Formula & Symmetry & Case & Functional & Result \\
\hline
rhodium silicide & Pnma & manganese diffusing interstitially, short axis b, intermediate axis a, long axis c & PBEsol on r²SCAN geometries & magnetic moment of Mn in the lowest-energy state 1.37 Bohr magnetons \\
diniobium nitride & P$\bar{3}$1m & vacancy-mediated migration of manganese, replacing niobium, with a niobium-site vacancy as its partner & RPBE on r²SCAN geometries & magnetic moment of Mn in the lowest-energy state 2.88 Bohr magnetons \\
ditungsten carbide & P$\bar{3}$1m & manganese diffusing interstitially & PBEsol on r²SCAN geometries & magnetic moment of Mn at the transition state 0.57 Bohr magnetons \\
cobalt & Fm$\bar{3}$m & pair of substitutional manganese (replacing cobalt) and interstitial carbon atoms, 108-site cell, pair distance 1.95 Å, 4 common host neighbours, C with 5 Co neighbours, moments antiparallel & r²SCAN & local magnetic moment on Mn 3.19 Bohr magnetons; local magnetic moment on C 0.19 Bohr magnetons \\
Ta & P42/mnm & Mn on Ta's site, the lowest of the inequivalent sites & optB86b-vdW on r²SCAN geometries & local magnetic moment on Mn 1.34 Bohr magnetons \\
vanadium aluminum carbide & P6$_3$/mmc & manganese diffusing interstitially & PBEsol on r²SCAN geometries & magnetic moment of Mn in the lowest-energy state 0.68 Bohr magnetons \\
zirconium carbide & Fm$\bar{3}$m & vacancy-mediated migration of manganese, replacing zirconium, with a zirconium-site vacancy as its partner & optB86b-vdW on r²SCAN geometries & magnetic moment of Mn at the transition state 1.61 Bohr magnetons \\